At the r2SCAN molecular dynamics level, one impact of a neutral 15 eV He atom on uncovered W(100) substrate (normal incidence, impact parameters 1.18 and 1.79 Å to two top-layer W atoms, slab at 0 K, depth measured from the topmost host atom, positive inward) (remark: one trajectory, not a mean) shows a projectile depth in the 0.5 fs snapshot of -3.27 Å, a projectile depth in the 2.9 fs snapshot of -2.62 Å, a projectile depth in the 5.3 fs snapshot of -1.97 Å, a projectile depth in the 7.8 fs snapshot of -1.32 Å, a projectile depth in the 10.5 fs snapshot of -0.68 Å and a projectile depth in the 11.1 fs snapshot of -0.56 Å. At the r2SCAN molecular dynamics level, one impact of a neutral 50 eV Ar atom on fluorinated monoclinic HfO₂(-111) at a coverage of 18.3 F nm⁻² (incidence ⊥ surface, F 1.14 Å off the incident axis at height 1.0 Å, Hf 1.30 Å off it at depth 0.5 Å, slab T = 0 K, depth from the top host atom (+ below, − above)) (remark: one trajectory, not a mean) shows a projectile depth in the 0.6 fs snapshot of -4.04 Å, a projectile depth in the 4.6 fs snapshot of -3.41 Å, a projectile depth in the 8.7 fs snapshot of -2.78 Å, a projectile depth in the 12.9 fs snapshot of -2.15 Å, a projectile depth in the 17.4 fs snapshot of -1.53 Å and a projectile depth in the 22.4 fs snapshot of -0.93 Å. At the r2SCAN molecular dynamics level, one impact of a neutral 50 eV Ar atom on Si(100)-(2×1), with one H on each dimer atom (incident along the normal, on a line that passes 1.92 Å from Si 1.2 Å below the top and 0.14 Å from Si 2.5 Å below the top, slab at 0 K, depths below the host's highest atom, negative above it) (remark: the slab is thin for this impact; one trajectory, not a mean) shows a projectile depth in the 0.8 fs snapshot of -2.72 Å, a projectile depth in the 5 fs snapshot of -2.07 Å, a projectile depth in the 9.2 fs snapshot of -1.42 Å, a projectile depth in the 13.4 fs snapshot of -0.77 Å, a projectile depth in the 17.7 fs snapshot of -0.12 Å and a projectile depth in the 22.1 fs snapshot of 0.53 Å. At the r2SCAN molecular dynamics level, one impact of a neutral 14 eV Ar atom on graphite(0001) (incident at 45° from the normal, on a line that passes 1.90 Å from C at the top and 1.47 Å from C at the top, slab at 0 K, depths below the host's highest atom, negative above it) (remark: one trajectory, not a mean) shows a projectile depth in the 46.1 fs snapshot of -1.62 Å, a projectile depth in the 58.3 fs snapshot of -1.83 Å, a projectile depth in the 70.2 fs snapshot of -2.13 Å, a projectile depth in the 82 fs snapshot of -2.47 Å, a projectile depth in the 93.7 fs snapshot of -2.81 Å and a projectile depth in the 105.5 fs snapshot of -3.16 Å. At the r2SCAN molecular dynamics level, one impact of a neutral 14.3 eV Xe atom on uncovered Pt(111) substrate (incidence angle 45° from the surface normal, impact parameters 1.69 and 0.41 Å to two top-layer Pt atoms, slab at 0 K, depth measured from the topmost host atom, positive inward) (remark: one trajectory, not a mean) shows a projectile depth in the 1.3 fs snapshot of -4.26 Å, a projectile depth in the 16.5 fs snapshot of -3.77 Å, a projectile depth in the 30.6 fs snapshot of -3.30 Å, a projectile depth in the 44.8 fs snapshot of -2.84 Å, a projectile depth in the 59 fs snapshot of -2.39 Å and a projectile depth in the 74.2 fs snapshot of -1.98 Å. According to r2SCAN molecular dynamics, one impact of a neutral 25 eV He atom on one-layer-thick 2D MoS₂ (incident along the normal, aimed at a point 0.1 Å from the highest Mo atom, on a line that passes 1.77 Å from S at the top and 1.80 Å from S at the top, slab at 0 K, depths below the host's highest atom, negative above it) (remark: one trajectory, not a mean) has a projectile depth in the 0.4 fs snapshot of -2.37 Å, a projectile depth in the 2.3 fs snapshot of -1.72 Å, a projectile depth in the 4.2 fs snapshot of -1.07 Å, a projectile depth in the 6.1 fs snapshot of -0.43 Å, a projectile depth in the 8.3 fs snapshot of 0.22 Å and a projectile depth in the 10.2 fs snapshot of 0.58 Å. According to r2SCAN molecular dynamics, one impact of a neutral 50 eV Ar atom on uncovered Cu(111) substrate (normal incidence, impact parameters 0.71 and 1.90 Å to two top-layer Cu atoms, slab at 0 K, depth measured from the topmost host atom, positive inward) (remark: one trajectory, not a mean) has a projectile depth in the 24.3 fs snapshot of -0.73 Å, a projectile depth in the 33.5 fs snapshot of -0.52 Å, a projectile depth in the 62.9 fs snapshot of -1.40 Å, a projectile depth in the 77.8 fs snapshot of -2.06 Å, a projectile depth in the 91.1 fs snapshot of -2.65 Å and a projectile depth in the 117.7 fs snapshot of -3.85 Å. According to r2SCAN molecular dynamics, one impact of a neutral 25 eV Ar atom on uncovered Mo(110) substrate (projectile launched perpendicular to the surface, aimed to miss top-layer molybdenum by 0.87 Å and molybdenum 2.1 Å deep by 0.84 Å, 0 K substrate, depths taken from the highest host atom, negative above it) (remark: one trajectory, not a mean) has a projectile depth in the 1.2 fs snapshot of -4.12 Å, a projectile depth in the 7.1 fs snapshot of -3.47 Å, a projectile depth in the 13 fs snapshot of -2.82 Å, a projectile depth in the 19 fs snapshot of -2.17 Å, a projectile depth in the 25.3 fs snapshot of -1.53 Å and a projectile depth in the 30 fs snapshot of -1.19 Å.